Simulation summary

DD-PBE0 + transition-state theory with r2SCAN prefactors run on V_O defect in amorphous InGaZnO4, 168-atom model no. 2 (remark: a learned potential made the glass; not checked against measurements) finished: log10 of the defect's diffusivity in cm²/s (charge +2, at 100 °C) = -17.7, log10 of the defect's diffusivity in cm²/s (charge +2, at 200 °C) = -14.4, log10 of the defect's diffusivity in cm²/s (charge +2, at 300 °C) = -12.2, log10 of the defect's diffusivity in cm²/s (charge +2, at 400 °C) = -10.7
HISS + transition-state theory with r2SCAN prefactors run on H_i defect in amorphous Ga-Zn oxide, cation ratio Ga:Zn = 1:5, 150-atom model no. 3 (remark: a learned potential made the glass; the activation energy is too high, to judge by measurements) finished: log10 of the defect's diffusivity in cm²/s (at 100 °C, Fermi level at the conduction band minimum, with trapping at charge -1) = -17.0, log10 of the defect's diffusivity in cm²/s (at 200 °C, Fermi level at the conduction band minimum, with trapping at charge -1) = -13.7, log10 of the defect's diffusivity in cm²/s (at 300 °C, Fermi level at the conduction band minimum, with trapping at charge -1) = -11.5, log10 of the defect's diffusivity in cm²/s (at 400 °C, Fermi level at the conduction band minimum, with trapping at charge -1) = -10.0
HSE06 + transition-state theory with r2SCAN prefactors run on oxygen vacancy (V_O) in amorphous indium gallium zinc oxide with In:Ga:Zn = 3:1:2, 168-atom model no. 4 (remark: a learned potential made the glass; not checked against measurements; corrected for the glass's own relaxation) finished: log10 of the defect's diffusivity in cm²/s (charge +2, at 100 °C) = -24.3, log10 of the defect's diffusivity in cm²/s (charge +2, at 200 °C) = -19.3, log10 of the defect's diffusivity in cm²/s (charge +2, at 300 °C) = -16.0, log10 of the defect's diffusivity in cm²/s (charge +2, at 400 °C) = -13.7
r2SCAN + transition-state theory run on oxygen vacancy (V_O) in amorphous indium gallium zinc oxide with In:Ga:Zn = 5:1:6, 162-atom model no. 2 (remark: a learned potential made the glass; not checked against measurements; corrected for the glass's own relaxation) finished: log10 of the defect's diffusivity in cm²/s (charge +2, at 100 °C) = -19.0, log10 of the defect's diffusivity in cm²/s (charge +2, at 200 °C) = -15.0, log10 of the defect's diffusivity in cm²/s (charge +2, at 300 °C) = -12.5, log10 of the defect's diffusivity in cm²/s (charge +2, at 400 °C) = -10.6
HSE06 (relaxed in HSE06) + transition-state theory with r2SCAN prefactors run on interstitial H in amorphous In-Ga oxide (In:Ga = 1:1), 180-atom sample no. 4 (remark: a learned potential made the glass; the activation energy is too high, to judge by measurements; the highest saddle's energy is only estimated) finished: log10 of the defect's diffusivity in cm²/s (at 100 °C, Fermi level at the conduction band minimum, with trapping at charge -1) = -18.5, log10 of the defect's diffusivity in cm²/s (at 200 °C, Fermi level at the conduction band minimum, with trapping at charge -1) = -14.8, log10 of the defect's diffusivity in cm²/s (at 300 °C, Fermi level at the conduction band minimum, with trapping at charge -1) = -12.4, log10 of the defect's diffusivity in cm²/s (at 400 °C, Fermi level at the conduction band minimum, with trapping at charge -1) = -10.8
HSE06 (relaxed in HSE06) + transition-state theory with r2SCAN prefactors run on O-site vacancy in 3:1 In:Ga amorphous oxide (cation atomic ratio), 180-atom model no. 3 (remark: a learned potential made the glass; not checked against measurements) finished: log10 of the defect's diffusivity in cm²/s (at 200 °C, Fermi level at the conduction band minimum, with trapping at charge 0) = -14.8, log10 of the defect's diffusivity in cm²/s (at 300 °C, Fermi level at the conduction band minimum, with trapping at charge 0) = -12.4
r2SCAN + transition-state theory run on H_i defect in amorphous Ga-Zn oxide, cation ratio Ga:Zn = 2:1, 168-atom model no. 7 (remark: a learned potential made the glass; the activation energy is too high, to judge by measurements) finished: log10 of the defect's diffusivity in cm²/s (charge +1, at 100 °C) = -16.6, log10 of the defect's diffusivity in cm²/s (charge +1, at 200 °C) = -13.5, log10 of the defect's diffusivity in cm²/s (charge +1, at 300 °C) = -11.4, log10 of the defect's diffusivity in cm²/s (charge +1, at 400 °C) = -9.9